First-principles data

* Heusler ZrRu2Sn, under biaxial strain of -1% in the (001) plane: PBEsol (remark: without LO-TO splitting) highest zone-center phonon 220 cm⁻¹
* tetragonal Cd1 Hf5 (P4/mmm): r²SCAN (remark: without LO-TO splitting) highest zone-center phonon 143 cm⁻¹
* monoclinic O6 Pb1 Sr2 Ti1 (C2/m): HISS (remark: without LO-TO splitting) highest zone-center phonon 806 cm⁻¹
* tetragonal C4 Ge1 Si3 Ta2 (I-4m2): r²SCAN (remark: without LO-TO splitting) highest zone-center phonon 741 cm⁻¹
* rhombohedral Ir1 Mo3 Zr2 (R-3m): PET-MAD-S 1.6 (machine-learned potential) (remark: without LO-TO splitting) highest zone-center phonon 296 cm⁻¹
* monoclinic ordered Cs0.4Li0.6At (C2/m), under biaxial strain of +1.2% in the (100) plane: PET-MAD-S 1.6 (machine-learned potential) (remark: doubtful: it relaxed to a cell whose proportions differ from the given one's by over 8%; without LO-TO splitting) highest zone-center phonon 281 cm⁻¹
* Al2C (P63/mmc): HSE06 (remark: without LO-TO splitting) highest zone-center phonon 695 cm⁻¹
* Ba3Sr3As4P2 (P-62m): PET-OMAD-S (machine-learned potential) (remark: without LO-TO splitting) highest zone-center phonon 350 cm⁻¹
* monoclinic Pt1 S4 Se2 Sn2 (C2/m): r2SCAN+D3(BJ) (remark: without LO-TO splitting) highest zone-center phonon 326 cm⁻¹
* monoclinic Hf2 N2 V1 Zr1 (Pm): PBEsol (remark: without LO-TO splitting) highest zone-center phonon 571 cm⁻¹
* RbHS (P21/m), +1.5% biaxial strain in the (010) plane, other dimensions held: PBEsol (remark: without LO-TO splitting) highest zone-center phonon 2563 cm⁻¹
* trigonal ordered Zn0.625Hg0.375S (P3m1), constrained to the Cd5Hg3S8 lattice: PBEsol (remark: without LO-TO splitting) highest zone-center phonon 280 cm⁻¹